Simulation summary

interstitial In near the interface of amorphous HfO2 on amorphous In3GaZn2O8, 5.3 Å into the amorphous HfO2 from interface 1, bonded to 6 O at charge +3, bonded to 1 Hf + 4 O at charge +1; HISS (remark: one site in one model; a metastable level in HSE06; includes a wider rearrangement of the stack; the defect moves or rebonds away from this site; not converged with the cell's size; the same calculation in HSE06 missed its lab check); Fermi level above the amorphous In3GaZn2O8 VBM at which charge states +2 and +1 have equal formation energy: 2.61 eV
Al on In's site near the interface of amorphous Al2O3 on amorphous In3GaZn2O8, 2.3 Å into the amorphous In3GaZn2O8 from interface 1; r²SCAN (remark: one site in one model; a metastable level in HSE06; the glass itself may hold the carrier; involves a charge at which the stack's own anions bond to each other; the same calculation in HSE06 missed its lab check); Fermi level above the amorphous In3GaZn2O8 VBM at which charge states +2 and +1 have equal formation energy: 0.00 eV